rhombohedral graphite (C) (space group No. 166)
functional: LDA
ΔE vs. the cubic diamond phase: 7.25 meV/atom

lonsdaleite Ge, initially hexagonal diamond
functional: HSE06
remark: doubtful: it includes the strain energy of another functional's geometry
ΔE vs. the cubic diamond phase: 15.56 meV/atom